Computed values

r2SCAN on HSE06 geometries predicts that Y substituting for Hf next to N substituting for O (Y_Hf–N_O) in ordered Hf0.5Zr0.5O2 (No. 7) (polar orthorhombic phase, Hf and Zr in alternate (001) planes, charge +3, spin 1/2, on the O site with 2 Hf and 1 Zr at a mean 2.11 Å, about C1 symmetry, nucleus: Hf with 7 O at 2.07 to 2.34 Å, 3.19 Å from the atom with the most spin) (remark: the isotropic part lacks core polarization) has an isotropic ¹⁷⁷Hf hyperfine coupling a of 22.8 MHz and an axial ¹⁷⁷Hf hyperfine coupling b (A∥ = a + 2b) of 2.82 MHz.

r2SCAN ΔSCF on r2SCAN+rVV10 geometries predicts that a surface O atom (bonded to Si, and to Sb of the adsorbate; 0.3 Å below the adsorbate-free surface's top heavy atom) beside the adsorbed product of the step O-Sb(OEt)2* + H2S → O-Sb(OEt)(SH)* + EtOH (earlier: Sb(OEt)3 binds at O-H and loses OEt as EtOH) on α-cristobalite SiO2(101) with 4.9 single silanols per nm² (coverage 0.61 per nm²) (remark: its lab check passed, but had no case like this; the product may have lower forms) has an initial-state part of the O 1s shift (relative to the substrate's own line) of -0.20 eV.